First-principles data

We ran DFT (r2SCAN) on CsScHf3Zr8N16 in P-3m1 and found that its mass of Cu taken up in step 1 relative to initial sample mass is 45.7 %.